{"formula": "bare Cu(111)", "case": "reaction Hf(NO3)4 → HfN4O12* (with its ring open) at a full inhibitor layer of acetic acid (bound by AcOH → C2H3O2* + ½ H2; 6.7 per nm²), 1.48 nm² cell", "xc": "r²SCAN+rVV10", "remark": "an unconfirmed saddle; the inhibitors move aside, over an unknown barrier", "interatomic distance between the reacting nitrogen and oxygen atoms at the transition state [Å]": 1.58, "interatomic distance between the reacting nitrogen and copper atoms at the transition state [Å]": 3.26, "interatomic distance between the reacting oxygen and copper atoms at the transition state [Å]": 2.02}
{"formula": "(11-23)[1-100] symmetric tilt grain boundary in hcp Ti", "xc": "DFT (r2SCAN)", "remark": "not checked against measurements", "ideal brittle fracture energy of the perfect lattice on the GB planes [J/m2]": 4.31}
{"formula": "alpha-Si3N4", "sg": "P31c", "case": "Br on N's site, on the 6c site with 3 Si neighbours at a mean 1.73 Å, in the growth that favours it most, with chemical potentials relative to the elements of -1.15 eV for Br and -2.23 eV for N", "xc": "r²SCAN with HSE06 band edges", "remark": "not converged with the cell's size; an unsure finite-size correction; not checked against measurements", "E_form at the VBM (q = -3) [eV]": 20.27, "E_form at the VBM (q = -4) [eV]": 26.42}
{"formula": "pristine RuAl(110)", "case": "Cl atom (in AlCl2; bonded to Al) of reacted AlCl3 (split into AlCl2 (on Ru) and Cl (on Al and Ru)), 1.00 nm⁻² coverage", "xc": "PBEsol ΔSCF on r²SCAN+rVV10 geometries", "remark": "not checked against measurements; other products may be lower", "ΔE_B(Cl 2p3/2) relative to Al-bonded Cl in AlCl3 gas with the surface's pre-adsorption work function added [eV]": -3.18}